r2SCAN gives Zr2PtAl (Amm2) a nearest neighbours (Pt–Al) of 2.64 Å, a nearest neighbours (Zr–Al) of 2.85 Å and a nearest neighbours (Zr–Pt) of 2.85 Å.